CuZnBi (Cmcm), sheet, 1L nanosheet by PBEsol+D3(BJ) => density of states within about 0.2 eV of the Fermi level 0.252 states/eV per atom
Ca2Pt2In(010) surface (C2/c), thickness t = 8.5 Å by hybrid DFT (HSE06) => density of states within about 0.2 eV of the Fermi level 0.357 states/eV per atom
MgAuAg3 (Cmcm) by PBEsol+D3(BJ) => density of states within about 0.2 eV of the Fermi level 0.300 states/eV per atom
InSn2Te3(11-20) surface (P-3m1), thickness t = 6.6 Å by DFT (LDA) (remark: doubtful) => density of states within about 0.2 eV of the Fermi level 0.327 states/eV per atom
YScCu, (110) film, about 12 Å thick (on the ordered crystal's own axes), with Zn for the outermost Cu by DFT-PBEsol => density of states within about 0.2 eV of the Fermi level 1.465 states/eV per atom
Ni6Zn2Ge(10-10) surface (P-62m), thickness t = 5.9 Å by hybrid DFT (HSE06) => density of states within about 0.2 eV of the Fermi level 0.476 states/eV per atom
La4YSn3(101) surface (I4/mcm), thickness t = 8.3 Å by DFT-PBEsol => density of states within about 0.2 eV of the Fermi level 1.140 states/eV per atom
Ti3Pt2PdZn2Al(010) surface (Amm2), thickness t = 19.3 Å by DFT (r2SCAN) => density of states within about 0.2 eV of the Fermi level 0.726 states/eV per atom
YTe2, (100) film, about 11 Å thick by DFT (r2SCAN) (remark: doubtful) => density of states within about 0.2 eV of the Fermi level 0.367 states/eV per atom
Zr3Co2Ga4 (C2/m) by r²SCAN+rVV10 => density of states within about 0.2 eV of the Fermi level 0.612 states/eV per atom
FeAs4(001) surface (C2/m), thickness t = 9.3 Å by DFT (r2SCAN) => density of states within about 0.2 eV of the Fermi level 0.495 states/eV per atom
MoIr4Cu3Al4(100) surface (C2), thickness t = 4.1 Å by hybrid DFT (HSE06) => density of states within about 0.2 eV of the Fermi level 0.429 states/eV per atom
ScHfZn2, (110) film, with a thickness of about 9 Å by DFT-PBEsol => density of states within about 0.2 eV of the Fermi level 0.983 states/eV per atom
MgLaIrSi2 (I-4m2) by vdW-DF2 => density of states within about 0.2 eV of the Fermi level 0.457 states/eV per atom
HfZr3Nb, (010) film, about 14 Å thick, orientation given in the ordered crystal's axes, with titanium in place of the outermost zirconium by DFT (r2SCAN) => density of states within about 0.2 eV of the Fermi level 1.338 states/eV per atom
MoPt4(110) surface (I4/mmm), thickness t = 7.7 Å by DFT (r2SCAN) => density of states within about 0.2 eV of the Fermi level 1.003 states/eV per atom
Co2Pt (I4/mmm) by DFT (LDA) => density of states within about 0.2 eV of the Fermi level 0.979 states/eV per atom, mean Fermi velocity 3.594 10⁵ m/s, spin polarisation near the Fermi level -46.49 %, largest spin moment on one atom 1.659 μB
Mn6Rh5Pd (Cmmm), (010) surface, 12.7 Å film by DFT-PBEsol => density of states within about 0.2 eV of the Fermi level 0.882 states/eV per atom, spin polarisation near the Fermi level 37.39 %, largest spin moment on one atom 3.874 μB
EuNiSi2 (Cmcm) by hybrid DFT (HSE06) (remark: not the ground state) => density of states within about 0.2 eV of the Fermi level 0.353 states/eV per atom, spin polarisation near the Fermi level 7.51 %, largest spin moment on one atom 6.831 μB
TiPdNiGa(110) surface (F-43m), thickness t = 8.5 Å by DFT (r2SCAN) => density of states within about 0.2 eV of the Fermi level 0.675 states/eV per atom
BaPdIn (C2/m) by DFT-PBEsol => density of states within about 0.2 eV of the Fermi level 0.652 states/eV per atom, shear modulus (Hill average) 15.31 GPa, Young's modulus (Hill average) 40.11 GPa, Poisson's ratio (Hill average) 0.310, longitudinal speed of sound in a polycrystal 2.793 km/s, transverse speed of sound in a polycrystal 1.465 km/s
Ti2CuH2(100) surface (I4/mmm), thickness t = 6.2 Å by OFR2 => density of states within about 0.2 eV of the Fermi level 0.589 states/eV per atom
Pd3Te4 (R-3m) by v2-sregTM => density of states within about 0.2 eV of the Fermi level 0.407 states/eV per atom
Sc3TiIr4(110) surface (P4/mmm), thickness t = 4.4 Å by r²SCAN+SOC => density of states within about 0.2 eV of the Fermi level 0.568 states/eV per atom